Computed values

GGA-PBEsol run on hexagonal Pd₄GeSn (space group P6̄m2) finished: lattice constant a = 4.401 Å, unit-cell edge length c = 5.570 Å, calculated density = 10.97 g/cc, mean nearest-neighbour distance = 2.611 Å
revPBE run on WS₂, 2D slab, +1.5% biaxial strain in its plane finished: IP = 5.42 eV
GGA-PBEsol run on ZnSe (remark: doubtful) finished: average ε_∞ = 7.435, n_∞ (orientational average) = 2.727; vs experimental value: electronic permittivity 5.9 (cubic), refractive index 2.41 (infrared)
SCAN run on Co2PtCuAl2 (space group P-4m2) finished: near-Fermi-level density of states (DOS, window half-width ≈ 0.2 eV) = 0.540 states/eV per atom, spin polarisation near the Fermi level = -41.15 %, largest on-site spin moment = 1.976 Bohr magnetons
HSE06@PBE run on WSeTe, 2D slab (remark: doubtful) finished: IP = 5.41 eV
GGA-PBE run on hexagonal Ba₃SSe₂ (space group P6̄m2) (remark: without LO-TO splitting) finished: top zone-centre optical mode = 231 cm⁻¹
MACE-MPA-0 (machine-learned potential) run on tetragonal Ta₃TiVC₅ (space group I4mm), +2.25% uniaxial strain along [001], other dimensions held finished: strain-induced change in total energy = 10.56 meV/atom, uniaxial stress (+ tensile, − compressive) = 13.54 GPa
LDA run on zinc-blende AlP (space group F-43m) (remark: without LO-TO splitting) finished: top zone-centre optical mode = 444 cm⁻¹; vs experimental value: zone-centre TO phonon 54.5 meV, or 440 cm⁻¹ (zincblende)